DFT results

reaction IrCl(CO)3(g) + SiHCl3(g) + 3/2 H2(g) → IrSi(s) + 3 CO(g) + 4 HCl(g) by ωB97M-V with measured sublimation enthalpies and rev-vdW-DF2's formation energy of the solid (remark: this method missed its lab check) => reaction enthalpy at 298 K 2.01 eV
overall reaction TaF5 (g) + 5 AlI3 (g) → Ta (s) + 5 AlFI2 (g) + 5/2 I2 (g) by CCSD(T) with measured sublimation enthalpies => reaction enthalpy at 298 K 3.95 eV